Task: estimate the PBEsol with a finer k-mesh on r2SCAN+rVV10 geometries result for a wurtzite-phase ZnO (0001) layer between two grounded Hf (0001) contacts (8 cation planes thick, hcp Hf strained to fit the film, single domain) (remark: the same calculation in HSE06 missed its lab check; an interface reacted; sensitive to the k-mesh; a band edge is near the Fermi level in r2SCAN+rVV10, so carriers may spill into the film).
Answer: n-type SBH (polarization away from the interface) -0.57 eV, Schottky barrier for electrons Φ<sub>Bn</sub> (P toward the contact) -0.29 eV, hole barrier height for polarization directed away from the interface 1.28 eV and hole Schottky barrier height with polarization pointing toward the interface 0.99 eV

Task: estimate the HSE06 on r2SCAN geometries result for a Zn atom (bonded to 4 O at 1.89 to 2.04 Å) in In-Ga-Zn oxide (amorphous, 5:1:6 metal atomic ratio) (defect-free, quenched sample 7) (remark: such values missed their lab check; a learned potential made the glass).
Answer: ⁶⁷Zn quadrupole coupling C_Q (eQV_zz/h) 21.2 MHz

Task: estimate the LAK on r2SCAN geometries result for a Zn atom (neighbours O at 1.94, 1.96 and 2.01 Å; H at 1.66 Å; nearest metal Zn at 2.58 Å; 1.66 Å from the defect) at interstitial H (charge -1; as H on metal; nearest metals Zn at 1.7 Å, Zn at 1.7 Å, Zn at 2.6 Å, Zn at 2.7 Å and Zn at 2.9 Å) in amorphous In-Zn mixed oxide with a molar In-to-Zn ratio of 1:2 (remark: such values missed their lab check; a learned potential made the glass; usually not the lowest form at this charge; includes a lasting rearrangement of the glass).
Answer: ⁶⁷Zn quadrupole coupling C_Q (eQV_zz/h) 19.1 MHz and quadrupolar asymmetry parameter η<sub>Q</sub> 0.65

Q: What does HISS give for B on Si's site next to C on Si's site in β-Si3N4 (P63/m) (net spin 1 μB at charge 0 and 0 μB at charge -1, in a metastable form at charge -1) (remark: the pair isn't bound at some charges)?
A: The mass-weighted displacement ΔQ between charge states 0 and -1 is 1.12 amu^½ Å and the largest single-atom relaxation between charge states 0 and -1 is 0.12 Å.

Task: estimate the r²SCAN result for a Zn atom (bonded to 6 O; 3.61 Å from the defect) at an O vacancy (charge 0; the missing O was bonded to 1 In and 2 Ga; nearest metals Ga at 1.1 Å, Ga at 1.7 Å, In at 2.6 Å, In at 3.0 Å and Zn at 3.3 Å) in In-Ga-Zn oxide (amorphous, 2:1:1 metal atomic ratio) (remark: not checked against measurements; a learned potential made the glass; with the core hole its sign may differ).
Answer: initial-state ΔBE(Zn 1s) vs. the Zn mean in the defect-free film -0.26 eV and initial-state Zn 1s core-level binding energy shift relative to the same atom in the defect-free structure 0.12 eV

Task: estimate the PBEsol on r2SCAN+rVV10 geometries result for the short-circuited Mo(110)/Pca2_1-ZrO<sub>2</sub>(001)/Mo(110) heterostructure (8 cation planes thick, bcc Mo strained to fit the film, abrupt single-domain model, polarization counted from cubic fluorite, with 1/2 O removed and 1/2 N added for each outermost cation at its top interface, at the bottom electrode) (remark: the same calculation in r2SCAN+rVV10 missed its lab check; includes any change in the interface's bonding).
Answer: change in electron barrier height on polarisation reversal (pointing away from the electrode minus towards it) -0.03 eV

Q: What does r²SCAN give for Al replacing W at the coincidence heterointerface of the tetragonal polymorph of WSi<sub>2</sub>, (110) face, and the Ti-terminated (111) face of TiN (one solute atom per 0.71 nm², matched at 4:9 surface cells, rotated by 0.2°, TiN strained by 1.2% and 0.4%) (remark: not checked against measurements; an idealized interface, with no sites tried inside the TiN; the conductor would break within itself first)?
A: The surface segregation energy from a substitutional site in bulk WSi<sub>2</sub> to the TiN fracture surface (negative if favorable) is -2.28 eV.

Q: What does HSE06 on r2SCAN+rVV10 geometries give for an NbOI2-type monolayer of NbOI2 (at +1% biaxial strain, relaxed from a polar start) (remark: not checked against measurements)?
A: The in-plane polarization P_2D is 142 pC/m and the Z<sub>eff</sub> per metal atom over its polar displacement is 9.0 e.

Task: estimate the LDA result for polar orthorhombic (Pca21) ZrO<sub>2</sub> with Sr on 6.25% of the cation sites and Nb on 12.5% of the cation sites (stress-free, one quasi-random Zr26Nb4Sr2O64 cell) (remark: not checked against measurements).
Answer: B<sub>VRH</sub> 211 GPa and shear modulus (Voigt–Reuss–Hill average) 95 GPa

Task: estimate the r²SCAN result for a substitutional Ga impurity at the Zr site next to a substitutional N impurity at the O site (Ga<sub>Zr</sub>–N<sub>O</sub>) in baddeleyite (O<sub>2</sub>Zr) (charge +2, on the O site with 3 Zr at 2.05 to 2.16 Å) (remark: such values missed their lab check).
Answer: initial-state ΔBE(O 1s) vs. defect-free crystal (single atom at r = 1.9 Å from defect center) 1.83 eV, initial-state ΔBE(O 1s) vs. defect-free crystal (single atom at r = 2.0 Å from defect center) 2.18 eV, average change in oxygen 1s binding energy from its perfect-crystal value for 2 atoms 2.5 Å from the defect center (initial-state approximation) 0.43 eV, average change in oxygen 1s binding energy from its perfect-crystal value for 2 atoms 2.9 Å from the defect center (initial-state approximation) 0.47 eV, average change in oxygen 1s binding energy from its perfect-crystal value for 2 atoms 3.1 Å from the defect center (initial-state approximation) 0.46 eV and O 1s E<sub>B</sub>(defective) − E<sub>B</sub>(pristine), initial state only, single atom, 3rd highest value of 3 kinds of site at 3.4 Å from the defect centre 0.32 eV

Task: estimate the r2SCAN+rVV10 with HSE06 band edges result for an interstitial Co atom (Co<sub>i</sub>) in monoclinic As<sub>2</sub>Se<sub>3</sub> (P2<sub>1</sub>/c) (remark: a lower state may be missing; less sure for a partly filled d or f shell).
Answer: (2+/+) level relative to the valence band maximum 0.39 eV and (2+/+) level's depth below the conduction band minimum 1.61 eV

Task: estimate the PW6B95-D3(BJ)//ωB97X-D3(BJ) result for the gas-phase protolysis SiH(N(CH3)2)(OH)2 + H2O → Si(N(CH3)2)(OH)3 + H2 (remark: the same calculation in ωB97M-V missed its lab check on activation energies).
Answer: enthalpy barrier at 298 K with respect to the free reactants on the singlet potential energy surface 118.4 kJ mol⁻¹